compound & space group & case & theory & remark & result \\
\hline
MgO & - & defect pair of a B atom occupying a Mg lattice site and a Na atom occupying a Mg lattice site (BMg–NaMg), minimum-energy configuration at every charge state & hybrid DFT (HSE06) & the supercell may bias an open shell's anisotropy; not checked against measurements & slope of the formation energy with tensile biaxial strain in the (001) plane (charge +1, Fermi level at the valence band top, minimum over orientations) -156 meV/%; slope of the formation energy with tensile biaxial strain in the (001) plane (charge +1, Fermi level at the valence band top, maximum over orientations) -110 meV/%; slope of the formation energy with tensile strain under uniaxial stress along [110] (charge +1, Fermi level at the valence band top, minimum over orientations) -93 meV/%; slope of the formation energy with tensile strain under uniaxial stress along [110] (charge +1, Fermi level at the valence band top, maximum over orientations) -25 meV/% \\
rhombohedral perovskite AlLaO$_3$ & - & Cr atom occupying an Al lattice site (CrAl), minimum-energy configuration at every charge state & DFT (r2SCAN) & rough, as the host's stress is far from linear; the supercell may bias an open shell's anisotropy; not checked against measurements & slope of the formation energy with tensile biaxial strain in the (001) plane (charge +2, Fermi level at the valence band top) -31 meV/%; slope of the formation energy with tensile strain under uniaxial stress along [100] (charge +2, Fermi level at the valence band top, minimum over orientations) -23 meV/%; slope of the formation energy with tensile strain under uniaxial stress along [100] (charge +2, Fermi level at the valence band top, maximum over orientations) 2 meV/% \\
C-type Y$_2$O$_3$ & - & Fe atom occupying an Y lattice site (FeY), minimum-energy configuration at every charge state & DFT (r2SCAN) & the supercell may bias an open shell's anisotropy; not checked against measurements & slope of the formation energy with tensile biaxial strain in the (001) plane (charge 0) 110 meV/%; slope of the formation energy with tensile strain under uniaxial stress along [110] (charge 0, minimum over orientations) 31 meV/%; slope of the formation energy with tensile strain under uniaxial stress along [110] (charge 0, maximum over orientations) 57 meV/% \\
alpha-Al2O3 & R-3c & C on O's site next to Y on Al's site, in its lowest form at each charge & DD-r2SCAN & the supercell may bias an open shell's anisotropy; not checked against measurements & slope of the formation energy with tensile biaxial strain in the (001) plane (charge 0) -568 meV/%; slope of the formation energy with tensile strain under uniaxial stress along [100] (charge 0, minimum over orientations) -237 meV/%; slope of the formation energy with tensile strain under uniaxial stress along [100] (charge 0, maximum over orientations) -169 meV/% \\